Simulation summary

Y2Bi2Se3Te3 (Cm), sheet, 2 layers by PBE+D3(BJ) → mean distance to the closest neighbouring atom 2.928 Å, thickness between the outermost atoms 17.18 Å, mean interlayer distance 10.01 Å